Computed values

formula	space group	case	functional	remark	E_surf [J m⁻²]
Co3Pd	I4/mmm	(1 0 0) face, 3.6 Å thick film	LDA+SOC	doubtful: it includes the strain energy of another functional's geometry	2.60
Ag4Al5	P-1	(0 1 0) face, 8.5 Å thick film	EAM (force field)	-	1.15
Mg4Ag3	I4/mmm	(100) surface, 6.6 Å film	HSE06 hybrid DFT	doubtful: it includes the strain energy of another functional's geometry	0.95
SrLaPd2As2	P-3m1	(11-20) face, 6.5 Å thick film	SevenNet-0 (machine-learned potential)	-	0.87
Ba2Cu2HfS5	C2/m	(0 1 0) face, 7.8 Å thick film	vdW-DF-C09	doubtful: it includes the strain energy of another functional's geometry	0.80
AuSn5Sb4	I4/mmm	(100) surface, 6.4 Å film	PET-OMAD-S (machine-learned potential)	-	0.58
Co5Ag3	Imm2	(1 0 0) face, 5.3 Å thick film	DFT (PBEsol)	-	1.72
Nb5Mn4Ru	P4/mmm	(1 1 0) face, 6.5 Å thick film	HISS	doubtful: it includes the strain energy of another functional's geometry	1.53